## Pb₂Si (Imm2, #44), (010) facet, 13.9 Å thick layer
MS2 results
remark: doubtful: the cells may differ in a second way, such as a distortion that only some of them made, so their differences needn't come from the stated change
DOS near EF (about ±0.2 eV): 0.315 states/eV per atom

## TaMoS₄ (Pm, #6)
PBE+D3(BJ) results
volume: 17.8 A^3/atom

## CoAgCu₂ (P-6m2, #187), (11-20) facet, 7.8 Å thick layer
GGA-PBEsol results
net magnetization: 0.43 Bohr magnetons per atom

## Ti₄Si₃Ge (Fmmm, #69)
GGA-PBEsol results
DOS near EF (about ±0.4 eV): 0.610 states/eV per atom